Computed values

Crystal  Space group  Case  Theory  Remark  Result
isolated system of one neutral selenium atom and one neutral mercury atom  -  state: lowest found, energy reference: free atoms  scalar-relativistic Hartree-Fock  not checked against measurements  interaction energy at a separation of 2.4 Å 0.381 eV
2H-tungsten disulphide  -  point defect F_{S}  r²SCAN+rVV10 with HSE06 band edges  this method missed its lab check on levels  E_ZPL (electron capture, initial charge +1) 0.80 eV; structural relaxation energy after a defect of charge +1 captures an electron 0.39 eV; average phonon energy for electron capture in charge state +1 25 meV; HR factor S, lower limit (e⁻ capture, charge state +1) 15.5; classical NMP barrier (e⁻ capture, initial charge state +1) 0.11 eV; photoluminescence linewidth at 300 K for recombination of a conduction-band electron with the defect in charge state +1 0.35 eV
rutile MgF2  P42/mnm  P on F's site  DD-RSH-CAM  the host's gap may be too wide  (-/2-) defect level above the top of the valence band 11.52 eV; (-/2-) defect level below the bottom of the conduction band 2.68 eV
non-crystalline SiO2 carrying 4.1 Si-CH3 terminations per nm² of surface  -  O atom (in a molecule with no bond to the surface; bonded to S; one of 2 alike) of intact adsorbed MeSO3H, 0.69 nm⁻² coverage  r²SCAN on r²SCAN+rVV10 geometries  one small patch, and a learned potential made the glass  ground-state Bader charge of O -1.33 e; Bader atomic charge q(O) in the core-hole final state, hole charge counted -0.73 e; adsorbate Bader electron gain in the core-hole state (overstates charge transfer) 0.08; spread of initial-state O 1s binding-energy shifts over like sites (maximum minus minimum) 0.05 eV